DFT results

aqueous Sn(OH)3-OSn(OH)3 + H2O2 reaction (Sn–O cleaved, etchant O–O bond preserved, SnO2 cluster model), 3 additional explicit water molecules, 1 M etchant, pathway in which the metal first binds the incoming group; LC-ωPBE-D3(BJ)/SMD//B3LYP-D4 (remark: this method missed its lab check; includes the metal's uptake of water; the metal may hold too few waters; forms with a further bridge, which can be much lower, were left out); ΔG(IM2) relative to isolated reactants (bond unbroken, new metal-bound group other than H₂O, T = 25 °C) -70.2 kJ mol⁻¹; ΔG(TS3, Sn–O cleavage) vs. separated reactants at 25 °C -32.9 kJ mol⁻¹; Gibbs free energy change from the separated reactants to the product complex at 25 °C -45.8 kJ mol⁻¹
the aqueous cleavage of the Si-N bond of Si(NHSiH3)(OH)2-NHSiH3 (a cluster model of silicon nitride) by HF with H3O⁺, 3 further explicit waters, etchant at 1 mol/L, its parts already together, associative path; ωB97M-V/C-PCM//B3LYP-D4 (remark: this method missed its lab check); relative Gibbs energy of the adduct INT2 (25 °C, separated reactants as zero) -17.6 kJ mol⁻¹; ΔG(separated reactants → TS2) at 25 °C (H transfer) -17.0 kJ mol⁻¹; Gibbs energy ΔG at 25 °C of the third intermediate (an adduct) referenced to infinitely separated reactants -57.9 kJ mol⁻¹
aqueous-phase cleavage of the Si-O linkage in the cluster Si(OH)3-OPO(OH)2 (PSG model) by HF with co-reacting H3O⁺, associative route in 1 M pre-associated etchant with 3 extra explicit solvent waters; ωB97M-V/C-PCM//B3LYP-D4 (remark: this method missed its lab check); relative Gibbs energy of the adduct INT2 (25 °C, separated reactants as zero) -17.8 kJ mol⁻¹